* NaZr$_3$Se$_6$ (#162): r2SCAN bulk modulus 27 GPa